Simulation summary

FeSbS in P2$_1$/c, #14, substitutional oxygen on the sulfur site (O$_\text{S}$), in the growth limit that most favours this defect by r2SCAN with HSE06 band edges => formation energy at the VBM for charge state +2 0.85 eV, formation energy at the VBM for charge state +1 1.25 eV, formation energy at the VBM for charge state 0 2.07 eV, formation energy at the VBM for charge state -1 3.21 eV
CdCu$_2$SiSe$_2$S$_2$ in C2, #5, sulfur vacancy defect (Vac$_\text{S}$), in the growth limit that most favours this defect by r2SCAN with HSE06 band edges => formation energy at the VBM for charge state +2 1.29 eV, formation energy at the VBM for charge state +1 2.04 eV, formation energy at the VBM for charge state 0 1.72 eV, formation energy at the VBM for charge state -1 3.47 eV, formation energy at the VBM for charge state -2 5.40 eV
GaMgAgF$_6$ in P$\bar{3}$1c, #163, fluorine vacancy defect (Vac$_\text{F}$), in the growth limit that most favours this defect by r2SCAN with HSE06 band edges => formation energy at the VBM for charge state +1 0.11 eV, formation energy at the VBM for charge state 0 3.09 eV, formation energy at the VBM for charge state -1 5.79 eV
In$_2$GeS$_4$ in Pnma, #62, germanium-on-indium antisite (Ge$_\text{In}$), Wyckoff position 4c at (0.12, 0.25, 0.64), growth conditions giving the defect its lowest formation energy by r2SCAN with HSE06 band edges (remark: further charges may be stable) => formation energy at the VBM for charge state +1 -0.12 eV, formation energy at the VBM for charge state -1 1.48 eV